DFT results

PBEsol ΔSCF on r2SCAN+rVV10 geometries gives a Si atom (bonded to 2 H and 2 N, and to O of the surface) of intact adsorbed SiH2(NEt2)2 on hydroxylated monoclinic HfO2(-111) surface (2.3 terminal OH/nm², 2.3 bridging OH/nm²) (surface coverage 0.57 nm⁻²) (remark: its lab check passed, but had no case like this) a Si 2p3/2 binding energy (referenced to the vacuum level of the adsorbate-free surface, calibrated to one measured line) of 105.61 eV.
PBEsol ΔSCF on r2SCAN+rVV10 geometries gives a surface Si atom (bonded to O, Si and Ge, and to Cl of the adsorbate; 1.5 Å below the adsorbate-free surface's top heavy atom) beside reacted Cl2 (split into Cl (on Ge) and Cl (on Si)) on Si0.5Ge0.5(100) surface with OH bound to the Si atom and H to the Ge atom of each dimer, on alternating sides of the row (surface coverage 0.82 nm⁻²) (remark: one random arrangement of the alloy; other products may be lower) a Si 2p3/2 binding energy (referenced to the vacuum level of the adsorbate-free surface, calibrated to one measured line) of 105.29 eV and a Si 2p3/2 chemical shift referenced to the substrate's own Si 2p3/2 line of 1.52 eV.
r2SCAN ΔSCF on r2SCAN+rVV10 geometries predicts that a surface Si atom (bonded to O and 2 Si, and to F of the adsorbate; 0.7 Å below the adsorbate-free surface's top heavy atom) beside reacted SF4 (split into F2S (with no bond to the surface) and 2 × F (on Si)) on Si(100)-2×1 surface saturated with H–Si–Si–OH dimers, all oriented the same way within a row (surface coverage 0.85 nm⁻²) (remark: its lab check passed, but had no case like this; the surface is metastable, as it has a lower form; other products may be lower) has a Si 2p3/2 binding energy (referenced to the vacuum level of the adsorbate-free surface, calibrated to one measured line) of 105.61 eV, a Si 2p3/2 chemical shift referenced to the substrate's own Si 2p3/2 line of 2.04 eV, a Si 2p3/2 XPS shift due to initial-state effects, measured from the substrate's own peak of 1.25 eV and a relaxation contribution to the Si 2p3/2 chemical shift with respect to the substrate peak of 0.79 eV.
PBEsol ΔSCF on r2SCAN+rVV10 geometries gives a surface Si atom (bonded to 3 N, and to C of the adsorbate; 0.3 Å below the adsorbate-free surface's top heavy atom) beside intact adsorbed hexafluoroacetylacetone (enol) on bare β-Si3N4(0001) (coverage 0.67 per nm²) (remark: its lab check passed, but had no case like this; the surface is metastable, as it has a lower form; at best metastable, as a reacted form is lower) a Si 2p3/2 binding energy (referenced to the vacuum level of the adsorbate-free surface, calibrated to one measured line) of 107.33 eV and a Si 2p3/2 chemical shift referenced to the substrate's own Si 2p3/2 line of 0.61 eV.
RPBE ΔSCF on r2SCAN+rVV10 geometries gives a surface Si atom (bonded to 4 Ti and 2 Si, and to 2 C and Co of the adsorbate; level with the adsorbate-free surface's top heavy atom) beside intact adsorbed dicobalt hexacarbonyl tert-butylacetylene on clean C54-TiSi2(001) (surface coverage 0.64 nm⁻²) (remark: its lab check passed, but had no case like this; the thin slab distorts; the surface is metastable, as it has a lower form; partly dissociated, with a bond stretched by over 18%) a Si 2p3/2 binding energy (referenced to the Fermi level, calibrated to one measured line) of 99.74 eV and a Si 2p3/2 chemical shift referenced to the substrate's own Si 2p3/2 line of 0.66 eV.